Task: estimate the r2SCAN+rVV10 result for the reaction Zn(CH3)2(g) → ZnCH3* + CH3* (dissociative adsorption; ZnCH3 goes to the As atom and CH3 to the In atom) at two bonded surface atoms (bare In and bare As) on clean (110) surface of InAs (1.57 nm² cell).
Answer: Bader atomic charge Q(As) of the reacting atom in the transition-state structure -0.88 e, Bader atomic charge Q(In) of the reacting atom in the transition-state structure 0.91 e, Bader atomic charge Q(Zn) of the reacting atom in the transition-state structure 0.68 e and Bader atomic charge Q(C) of the reacting atom in the transition-state structure -0.41 e